Computed values

crystal & space group & case & theory & result \\
\hline
Sc$_3$Ni$_2$Zn & P4/mmm & (100) in-plane biaxial strain of -2.4% & HSE & density of states within about 0.2 eV of the Fermi energy 0.489 states/eV per atom; ΔE vs. the undeformed cell 7.702 meV atom⁻¹; avg. in-plane stress (+ = tension) -3.546 GPa \\
Na$_2$ZnSnSe$_3$S & Cm & - & PET-OMat-S (machine-learned potential) & bulk elastic modulus 32 GPa \\
AgCuGa$_2$Te$_3$S & Cm & - & PET-MAD-S 1.6+D3(BJ) (machine-learned potential) & transverse elastic wave velocity in the polycrystal 1.912 km/s; Debye temperature (elastic) 215.3 K \\
Mn2RhB2 & Cmmm & - & r²SCAN+rVV10 & formation energy -0.45 eV per atom \\